First-principles data

We ran r²SCAN+rVV10 shifted to the HSE06 gap on H6 N4 O4 Pd1 [P-1] and found that its direct absorption edge (α = 1 μm⁻¹) is 4.09 eV, its calculated absorption threshold measured from the band-gap energy is 0.31 eV, its direct absorption edge (α = 10 μm⁻¹) is 4.23 eV, its α at 589 nm (direct transitions only) is 0.00 per μm and its ideal solar cell efficiency for a 0.5 μm thick absorber with direct absorption only is 0.0 %.

When Zn3In2F8 [C2/m] is calculated with r²SCAN+rVV10 shifted to the HSE06 gap, the direct absorption edge (α = 1 μm⁻¹) is 3.74 eV, the calculated absorption threshold measured from the band-gap energy is 0.29 eV, the direct absorption edge (α = 10 μm⁻¹) is 4.07 eV, the α at 589 nm (direct transitions only) is 0.00 per μm and the ideal solar cell efficiency for a 0.5 μm thick absorber with direct absorption only is 0.4 %.

When Cl6 Mg1 Zn2 [Ibam] is calculated with r²SCAN+rVV10 shifted to the HSE06 gap, the direct absorption edge (α = 1 μm⁻¹) is 6.05 eV, the calculated absorption threshold measured from the band-gap energy is 0.04 eV, the direct absorption edge (α = 10 μm⁻¹) is 6.61 eV, the α at 589 nm (direct transitions only) is 0.00 per μm and the ideal solar cell efficiency for a 0.5 μm thick absorber with direct absorption only is 0.0 %.

We ran r²SCAN+rVV10 shifted to the HSE06 gap on C<sub>20</sub>H<sub>20</sub>O<sub>6</sub> [P-1] and found that its direct absorption edge (α = 1 μm⁻¹) is 4.64 eV, its calculated absorption threshold measured from the band-gap energy is 0.04 eV, its direct absorption edge (α = 10 μm⁻¹) is 4.83 eV, its α at 589 nm (direct transitions only) is 0.00 per μm and its ideal solar cell efficiency for a 0.5 μm thick absorber with direct absorption only is 0.0 %.

When H10 K4 Mg3 [I4/mmm] is calculated with r²SCAN shifted to the HSE06 gap, the direct absorption edge (α = 1 μm⁻¹) is 5.02 eV, the calculated absorption threshold measured from the band-gap energy is 0.90 eV, the direct absorption edge (α = 10 μm⁻¹) is 5.53 eV, the α at 589 nm (direct transitions only) is 0.00 per μm and the ideal solar cell efficiency for a 0.5 μm thick absorber with direct absorption only is 0.0 %.

When Au1 Cs1 H6 Si1 [P1] is calculated with r²SCAN shifted to the HSE06 gap, the direct absorption edge (α = 1 μm⁻¹) is 4.91 eV, the calculated absorption threshold measured from the band-gap energy is 0.07 eV, the direct absorption edge (α = 10 μm⁻¹) is 5.11 eV, the α at 589 nm (direct transitions only) is 0.00 per μm and the ideal solar cell efficiency for a 0.5 μm thick absorber with direct absorption only is 0.0 %.

We ran r²SCAN shifted to the HSE06 gap on BaGeSi3O9 [P-6c2] and found that its direct absorption edge (α = 1 μm⁻¹) is 7.36 eV, its calculated absorption threshold measured from the band-gap energy is 1.36 eV, its direct absorption edge (α = 10 μm⁻¹) is 7.90 eV, its α at 589 nm (direct transitions only) is 0.00 per μm and its ideal solar cell efficiency for a 0.5 μm thick absorber with direct absorption only is 0.0 %.

We ran r²SCAN shifted to the HSE06 gap on I3 Nd1 O9 [P2<sub>1</sub>/c] (remark: 4f levels left out) and found that its direct absorption edge (α = 1 μm⁻¹) is 4.94 eV, its calculated absorption threshold measured from the band-gap energy is 0.03 eV, its direct absorption edge (α = 10 μm⁻¹) is 5.18 eV, its α at 589 nm (direct transitions only) is 0.00 per μm and its ideal solar cell efficiency for a 0.5 μm thick absorber with direct absorption only is 0.0 %.